## α-cristobalite SiO₂(101) surface with 4.9 single silanol groups per nm², band of the O-H stretch of hydrogen-bonded OH bonded to Hf and Si (mixed with the O-H stretch of hydrogen-bonded OH bonded to Si; one mode per cell) at the reacting site after the step O-HfI3* + H2O → O-HfI2(OH)* + HI (earlier: HfI4 binds at O-H and loses I as HI), 1.6 nm² per periodic cell
DFT-PBEsol results
remark: not checked against measurements; the product may have lower forms; rough, from few k-points
IIR per cell (in-plane, x + y): 2500 km/mol

## Cu (Fm3̄m), Sb randomly substituted for Cu, c = 12.0/100 per lattice site
r²SCAN on PBEsol geometries results
remark: the lattice partly rebuilt itself on relaxing; a cell changed shape, which a film might not allow
density of states at the Fermi level: 0.28 states/(eV atom)

## h-BN (P63/mmc), Be on B's site, at the measured lattice, charge 0, spin 1/2, about C2v symmetry, nucleus: N with 3 B at 1.44 to 1.47 Å, 4.45 Å from the atom with the most spin
DFT-HSE06 results
remark: the sign means little, as η is near 1
¹⁴N NQCC: 0.34 MHz
nuclear quadrupole coupling asymmetry η: 0.92

## bulk CuCl (F-43m), etch reaction CuCl(s) + CF3COOH(g) → Cu(CF3COO)(g) + HCl(g)
r²SCAN+rVV10 results
net reaction energy per atom removed: 3.27 eV

## RuOF₄* dissociation to RuF₄* + O* on O/Ru(0001) with an initial coverage of 9.8 O atoms/nm², slab cell with a surface area of 1.02 nm²
rev-vdW-DF2 results
remark: this method missed its lab check on clean surfaces' barriers
saddle-point energy with respect to the gaseous reactant: -1.46 eV
transition-state energy relative to that on the clean surface, both referenced to the gas phase: 3.09 eV

## bixbyite-structure Y₂O₃(111) fluorinated to 3.1 F per nm², ligand transfer F* + Al(CH3)3 → CH3* + AlF(CH3)2, which hands CH3 to a top Y atom (originally bonded to 3 O and 3 F), 1.94 nm² slab cell
rev-vdW-DF2//r²SCAN+rVV10 results
remark: not checked against measurements; the reagent may bind far more strongly at the surface's O
adsorption energy before reaction (negative if bound): -1.49 eV

## gas-phase transition state of IrCl₃ + SiH₃N(CH₃)₂ -> Ir(N(CH₃)₂)Cl₂ + SiH₃Cl (ligand exchange), on the triplet surface
ωB97X-D3(BJ) results
d(Si–Cl) of the forming bond: 2.15 Å
Mayer bond order of the forming Si-Cl bond: 0.88

## HfSi2 (Cmcm), free-standing 1.18 nm thick (110) film, 20 atomic layers, both faces Si-terminated and cut 0.38 Å above the next Si layer, 300 K, current along [1-10]
PBEsol on rescaled r²SCAN geometries results
remark: not checked against measurements
ballistic conductance per unit width: 3.34 G₀/nm
ballistic conductance per unit area: 0.220 ×10¹⁵ S/m²
conductance per unit cross section relative to bulk in the ballistic limit: 0.851
conductivity relative to bulk at the same constant relaxation time: 0.529